## reaction Ti(N(CH3)2)2Cl2* → Ti(CH3NCH2)(N(CH3)2)Cl2* + H* on Si/Ti-terminated Ti5Si3(0001)
harmonic transition-state theory on rev-vdW-DF2 results
remark: this method missed its lab check on barriers; the program warned about an electronic state; the barrier may be far too high, as the path may not begin at the reactant's lowest pose; it probably has a faster way to split
log10 of the forward rate constant in s⁻¹ (200 °C): 9.4
log10 of the forward rate constant in s⁻¹ (300 °C): 10.0
log10 of the forward rate constant in s⁻¹ (400 °C): 10.5
log10 of the backward rate constant in s⁻¹ (300 °C, per site at unit coverages): -1.7
log10 of the reaction probability per collision from the gas (300 °C): 0.0

## (0001)-oriented β-Si3N4 with surface concentrations of 6.0 × 10¹⁴ NH2/cm² and 6.0 × 10¹⁴ NH/cm², C atom (in C4H13N2Si; bonded to 3 H and C; one of 3 alike) of the adsorbed product of the step N-SiH2(NHtBu)* + NH2 → N-SiH(NH2)(NHtBu)* + H (earlier: SiH2(NHtBu)2 binds at N-H and loses NHtBu as tBuNH2), coverage 0.67 per nm²
r²SCAN+rVV10 results
remark: the product may have lower forms
bond length C-H: 1.09 Å
bond length C-C: 1.53 Å
height above the adsorbate-free surface's top heavy atom: 3.7 Å

## Si(100)-(2×1):H,NH2 with one of each on every dimer and all NH2 along the same edge of the row, C atom (bonded to 3 H and Al; one of 2 alike) of intact adsorbed AlMe2(OiPr), coverage 0.85 per nm²
PBEsol ΔSCF on r²SCAN+rVV10 geometries results
remark: not checked against measurements
core-level C 1s binding-energy shift (relative to C bonded to 3 H and Al in gaseous AlMe2(OiPr)): -2.25 eV

## single Zr atom on freestanding monolayer 1H-MoTe2 with a V_Mo defect, where it lands
r²SCAN+rVV10 results
remark: this method missed its lab check
distance from the sheet's mid-plane: 3.15 Å

## zinc-blende GaAs (F-43m), interstitial Pt, neutral
HSE06 (partly with r²SCAN force constants) + T-matrix results
remark: not checked against measurements; rough, as an atom is too loosely held to be harmonic
lowest resonant phonon-scattering frequency (sharp or broad, from the scattering phase shifts): 0.79 THz

## substitutional Hf on a top-layer site of the ferromagnetic Ni(100) surface
rev-vdW-DF2 results
remark: this method missed its lab check on pure metals
substitution energy (Hf taken from solid Hf, Ni returned to ferromagnetic solid Ni): -1.88 eV
segregation energy (from the like site 5.2 Å deep, negative if this site is favored): -0.60 eV

## amorphous In-Ga-Zn oxide (In:Ga:Zn = 2:1:3), O atom (bonded to 1 In and 3 Zn; 2.91 Å from the defect) at an O vacancy holding two H (charge 0; as two H on metals; the missing O was bonded to 4 In; nearest metals In at 2.2 Å, In at 2.3 Å, In at 2.4 Å, In at 2.8 Å and Zn at 3.0 Å)
DFT-r2SCAN results
remark: not checked against measurements; a learned potential made the glass; with the core hole its sign may differ
initial-state O 1s binding-energy shift (relative to its element's mean in the defect-free film): -0.16 eV
initial-state O 1s binding-energy shift (relative to the same atom without the defect): 0.07 eV

## amorphous oxide of In and Ga in the atomic ratio 1:5, H atom (neighbours Ga at 1.51 Å (which has 3 O), In at 2.17 Å (6 O); nearest O at 2.13 and 2.40 Å) at an O vacancy with one H 3.3 Å away (charge 0; as H on metal; the missing O was bonded to 3 Ga; the metals nearest to the vacant site are Ga at 1.4 Å, Ga at 1.8 Å, Ga at 2.2 Å, Ga at 3.2 Å and Ga at 3.6 Å)
LAK on r²SCAN geometries results
remark: a learned potential made the glass; this form is never the stable one in HSE06
net s spin on the atom (in its PAW sphere): 0.002 electrons

## diamond (carbon), substitutional oxygen atom next to a single vacancy, in its lowest form at each charge
DFT-HSE06 results
remark: the spin is unsure
transition level above the valence band top at a hydrostatic volume change of -1.5% (0/-1): 3.088 eV
transition level above the valence band top at a hydrostatic volume change of +1.5% (0/-1): 2.933 eV
transition level above the valence band top at -2% biaxial strain in the (001) plane in the most favourable orientation (0/-1): 2.861 eV
transition level above the valence band top at +2% biaxial strain in the (001) plane in the most favourable orientation (0/-1): 2.476 eV
transition level above the valence band top at -1% strain under uniaxial stress along [110] in the most favourable orientation (0/-1): 2.902 eV
transition level above the valence band top at +1% strain under uniaxial stress along [110] in the most favourable orientation (0/-1): 2.853 eV

## tetragonal P42/nmc HfO2 with Y and P substituting 9.38% and 9.38% of the cations, respectively, stress-free, one quasi-random Hf26Y3P3O64 cell
DFT (LDA) results
remark: the same calculation in r2SCAN+rVV10 missed its lab check; the tetragonal cell is distorted, and is tetragonal only on average
energy relative to the monoclinic phase: -72.6 meV per formula unit

## bare Pt(111) substrate, ordered monolayer of the amine C8H19N (R-NH2 → RNH2*, R = octyl), 4.28 molecules per nm², 2 per cell
r²SCAN+rVV10 on rev-vdW-DF2 geometries results
remark: this kind of calculation missed its lab check; such changes were mostly too negative
change in work function on coating: -3.43 eV

## activated complex through which HCl oxidatively adds to Pt(CH2CHCH2)2 in the gas phase to yield PtH(CH2CHCH2)2Cl, singlet path
ωB97X-D3(BJ) results
Cl-H distance (breaking bond): 1.83 Å
Cl-H Mayer bond order (breaking bond): 0.30
Pt-Cl distance (forming bond): 2.59 Å
Pt-Cl Mayer bond order (forming bond): 0.45
Pt-H distance (forming bond): 1.59 Å
Pt-H Mayer bond order (forming bond): 0.59